First-principles data

Q: What does vdW-DF give for La4Sn2O (I4/mmm, tetragonal) (remark: doubtful: it includes the strain energy of another functional's geometry)?
A: The formation energy per atom is -1.3 eV atom⁻¹.

Q: What does r²SCAN give for MgScAl6 (P4/mmm, tetragonal) ((001) in-plane biaxial strain of +1%)?
A: The average volume per atom is 17 Å³ per atom.